Computed values

Within r²SCAN, La3MgAlS7 in P6_3, #173 (at 600 K) is found to have a median phonon MFP for thermal transport of 22 nm, a median speed of heat-carrying phonons of 2.5 km s⁻¹ and a κ-weighted median phonon relaxation time of 6.9 ps. La2Zn2SbAsO2 in P4mm, #99 (at 300 K) was studied in r²SCAN, where its median phonon MFP for thermal transport equals 21 nm, its median speed of heat-carrying phonons equals 2.2 km s⁻¹ and its κ-weighted median phonon relaxation time equals 11 ps. Within r²SCAN, La3AlO6 in Cmc2_1, #36 (at 300 K) is found to have a median phonon MFP for thermal transport of 37 nm, a median speed of heat-carrying phonons of 2.7 km s⁻¹ and a κ-weighted median phonon relaxation time of 11 ps. SrWON2 in Pca2_1, #29 (at 300 K) was studied in r²SCAN, where its median phonon MFP for thermal transport equals 18 nm, its median speed of heat-carrying phonons equals 2.8 km s⁻¹ and its κ-weighted median phonon relaxation time equals 7.0 ps. Within r²SCAN+rVV10, RhPS4 in P-1 (at 600 K) is found to have a median phonon MFP for thermal transport of 22 nm, a median speed of heat-carrying phonons of 3.3 km s⁻¹ and a κ-weighted median phonon relaxation time of 5.7 ps. Mg5NiO6 in C2/m, #12 (at 300 K) was studied in r²SCAN+U, where its median phonon MFP for thermal transport equals 97 nm, its median speed of heat-carrying phonons equals 5.4 km s⁻¹ and its κ-weighted median phonon relaxation time equals 16 ps. Within r²SCAN, Al2CS in I-42d, #122 (at 300 K) is found to have a median phonon MFP for thermal transport of 130 nm, a median speed of heat-carrying phonons of 4.4 km s⁻¹ and a κ-weighted median phonon relaxation time of 26 ps. Within r²SCAN+U, Ag2FeAlO4 in P-3m1, #164 (at 300 K) is found to have a median phonon MFP for thermal transport of 48 nm, a median speed of heat-carrying phonons of 3.8 km s⁻¹ and a κ-weighted median phonon relaxation time of 13 ps. SrRuN3 in P2/m, #10 (at 300 K) was studied in r²SCAN, where its median phonon MFP for thermal transport equals 17 nm, its median speed of heat-carrying phonons equals 2.6 km s⁻¹ and its κ-weighted median phonon relaxation time equals 5.9 ps. Within r²SCAN, Ba6Sc2Al4O15 in P2/c (at 300 K) is found to have a median phonon MFP for thermal transport of 24 nm, a median speed of heat-carrying phonons of 2.9 km s⁻¹ and a κ-weighted median phonon relaxation time of 9.6 ps. Within r²SCAN+rVV10, BaSn2S3 in P2_1/m, #11 (at 300 K) is found to have a median phonon MFP for thermal transport of 28 nm, a median speed of heat-carrying phonons of 1.9 km s⁻¹ and a κ-weighted median phonon relaxation time of 14 ps. Within r²SCAN, cubic perovskite BaNbO3 in Pm-3m, #221 (at 300 K) is found to have a median phonon MFP for thermal transport of 27 nm, a median speed of heat-carrying phonons of 3.2 km s⁻¹ and a κ-weighted median phonon relaxation time of 10 ps. ordered Ba0.5Ca0.5S in R-3m, #166 (at 600 K) was studied in r²SCAN+rVV10, where its median phonon MFP for thermal transport equals 13 nm, its median speed of heat-carrying phonons equals 2.4 km s⁻¹ and its κ-weighted median phonon relaxation time equals 5.4 ps. Within r²SCAN+rVV10, ZnSiSb2 in I-42d, #122 (at 600 K) is found to have a median phonon MFP for thermal transport of 220 nm, a median speed of heat-carrying phonons of 2.3 km s⁻¹ and a κ-weighted median phonon relaxation time of 88 ps. Within r²SCAN, Sr2CoScPO3 in P4/nmm (at 300 K) is found to have a median phonon MFP for thermal transport of 3.9 nm, a median speed of heat-carrying phonons of 3.1 km s⁻¹ and a κ-weighted median phonon relaxation time of 1.8 ps. Within r²SCAN, AgZn2AlO4 in I-42m, #121 (at 600 K) is found to have a median phonon MFP for thermal transport of 4.3 nm, a median speed of heat-carrying phonons of 2.0 km s⁻¹ and a κ-weighted median phonon relaxation time of 2.1 ps.